Compound & Symmetry & Case & Theory & Remark & Result \\
\hline
K2IrF6 & P-3m1 & Sr substituting for K, 1 in 6 & r²SCAN & - & total magnetic moment per cell 2 μB; largest atomic spin magnetic moment 0.398 μB \\
NiCo2PdGe2 & P3m1 & Fe on the Ni site (Fe_Ni), 1-in-6 replacement & GGA-PBEsol & doubtful & total magnetic moment per cell 4.278 μB \\
corundum-type Ga2O3 & - & Pt on the Ga site (Pt_Ga), 1-in-16 replacement & DFT-LDA & - & total magnetic moment per cell 0.926 μB; largest atomic spin magnetic moment 0.529 μB \\
Sb2Se2Te & R3m & Re on the Sb site (Re_Sb) (next to 6 Se), doped with 25% rhenium & HSE & doubtful & total magnetic moment per cell 0.375 μB; largest atomic spin magnetic moment 0.336 μB \\